Relaxed structures from a DFT study of the etch step (*Ge)(*Si)(*SiF)GeF + HF(g) → (*Ge)(*SiF)GeF2 + *SiH (HF breaking the Ge-Si back bond) on Si0.5Ge0.5(100)-(2×1), with one F on each dimer atom

They can include metastable forms, forms that only their symmetry keeps from distorting, and reference structures, such as a clean host or a free molecule. Many lattices were held, and may come from another functional. Learned potentials proposed many of the starting structures, and made any amorphous part.

A slab (9 F, 28 Ge, 17 H and 28 Si atoms), relaxed in r2SCAN+rVV10 with the first 32 atoms held:
82
Lattice="11.0667 0 0 0 11.0667 0 0 0 25" pbc="T T F"
H 3.598 0.842 6.015
H 9.121 0.841 6.005
H 4.704 1.916 6.021
H 10.257 1.954 6.036
H 0.807 3.582 6.037
H 6.372 3.599 6.016
H 1.93 4.685 6.029
H 7.483 4.721 6.046
H 9.133 6.326 6.044
H 3.584 6.371 6
H 4.724 7.489 6.036
H 10.237 7.505 6.044
H 0.831 9.102 6.049
H 6.342 9.119 6.042
H 1.928 10.234 6.016
H 7.467 10.225 6.018
Ge 2.767 0 6.959
Ge 8.3 0 6.959
Si 0 2.767 6.959
Ge 5.533 2.767 6.959
Ge 2.767 5.533 6.959
Si 8.3 5.533 6.959
Si 0 8.3 6.959
Si 5.533 8.3 6.959
Si 1.383 1.383 8.343
Ge 6.917 1.383 8.343
Si 4.15 4.15 8.343
Ge 9.683 4.15 8.343
Si 1.383 6.917 8.343
Si 6.917 6.917 8.343
Ge 4.15 9.683 8.343
Ge 9.683 9.683 8.343
Si 2.721 2.818 9.686
Si 0.052 5.522 9.713
Ge 5.531 5.525 9.729
Ge 2.748 8.276 9.747
Si 8.286 8.288 9.676
Si 5.537 11.059 9.712
Ge 0.002 0.034 9.772
Ge 8.327 2.742 9.791
Ge 4.101 1.385 11.014
Ge 9.68 6.907 11.03
Si 6.926 4.154 11.079
Si 1.386 9.678 11.088
Ge 6.939 9.675 11.099
Si 9.719 1.401 11.222
Si 1.373 4.158 11.152
Ge 4.161 6.923 11.221
Ge 5.515 2.781 12.414
Si 8.278 5.524 12.377
Si 2.759 11.023 12.389
Si 5.613 8.309 12.544
Ge 11.06 8.329 12.468
Ge 8.31 0.001 12.601
Si 0.042 2.764 12.558
Ge 2.729 5.531 12.672
Si 4.215 9.757 13.748
Si 1.432 1.285 13.816
Si 6.961 6.842 13.823
Ge 9.635 4.187 13.854
Si 9.689 9.644 13.934
Ge 6.814 1.394 13.96
Ge 4.194 4.098 14.01
Ge 1.257 6.959 14.079
H 3.369 8.792 14.493
Ge 3.261 2.131 15.135
Ge 7.743 3.32 15.126
Si 6.042 5.111 15.132
Ge 8.771 7.748 15.117
Si 0.263 10.802 15.138
Si 5.011 0.39 15.152
Si 10.471 5.963 15.198
Ge 1.472 8.775 15.777
F 10.772 0.434 16.46
F 5.713 5.568 16.624
F 5.391 11.012 16.631
F 10.784 5.425 16.661
F 8.168 8.198 16.691
F 2.739 2.489 16.764
F 8.209 2.951 16.768
F 2.858 8.927 16.812
F 0.265 8.166 16.911

A slab (9 F, 28 Ge, 17 H and 28 Si atoms), relaxed in r2SCAN+rVV10 with the first 32 atoms held:
82
Lattice="11.0667 0 0 0 11.0667 0 0 0 25" pbc="T T F"
H 3.598 0.842 6.015
H 9.121 0.841 6.006
H 4.704 1.916 6.021
H 10.257 1.954 6.036
H 0.807 3.582 6.037
H 6.372 3.599 6.017
H 1.93 4.685 6.029
H 7.483 4.721 6.046
H 9.133 6.326 6.044
H 3.584 6.371 6
H 4.724 7.488 6.036
H 10.237 7.505 6.044
H 0.831 9.102 6.049
H 6.342 9.119 6.042
H 1.928 10.234 6.017
H 7.467 10.225 6.018
Ge 2.767 0 6.959
Ge 8.3 0 6.959
Si 0 2.767 6.959
Ge 5.533 2.767 6.959
Ge 2.767 5.533 6.959
Si 8.3 5.533 6.959
Si 0 8.3 6.959
Si 5.533 8.3 6.959
Si 1.383 1.383 8.343
Ge 6.917 1.383 8.343
Si 4.15 4.15 8.343
Ge 9.683 4.15 8.343
Si 1.383 6.917 8.343
Si 6.917 6.917 8.343
Ge 4.15 9.683 8.343
Ge 9.683 9.683 8.343
Si 2.72 2.817 9.685
Si 0.05 5.523 9.713
Ge 5.531 5.526 9.729
Ge 2.747 8.276 9.747
Si 8.285 8.289 9.676
Si 5.537 11.058 9.713
Ge 0.001 0.034 9.772
Ge 8.327 2.742 9.791
Ge 4.1 1.385 11.014
Ge 9.677 6.907 11.031
Si 1.371 4.157 11.149
Si 6.926 4.154 11.08
Si 1.386 9.678 11.089
Ge 6.938 9.675 11.1
Si 9.718 1.402 11.223
Ge 4.161 6.924 11.221
Ge 5.512 2.783 12.413
Si 8.276 5.525 12.38
Si 2.759 11.023 12.39
Si 5.611 8.309 12.547
Ge 11.054 8.331 12.466
Ge 8.308 0.003 12.601
Si 0.041 2.767 12.558
Ge 2.727 5.532 12.666
Si 1.431 1.289 13.814
Si 6.959 6.844 13.827
Si 4.217 9.76 13.753
Ge 9.635 4.19 13.856
Si 9.688 9.649 13.937
Ge 6.813 1.395 13.957
Ge 4.192 4.102 14.008
Ge 1.253 6.955 14.069
H 3.375 8.799 14.51
Ge 3.26 2.136 15.132
Ge 7.743 3.318 15.122
Si 6.043 5.109 15.133
Ge 8.77 7.753 15.12
Si 0.267 10.806 15.137
Si 5.011 0.396 15.154
Si 10.468 5.968 15.2
Ge 1.472 8.772 15.759
F 10.788 0.431 16.467
F 5.714 5.556 16.628
F 5.389 11.021 16.634
F 10.784 5.428 16.662
F 8.166 8.198 16.695
F 2.735 2.489 16.761
F 8.205 2.941 16.763
F 2.834 8.9 16.828
F 0.232 8.171 16.866
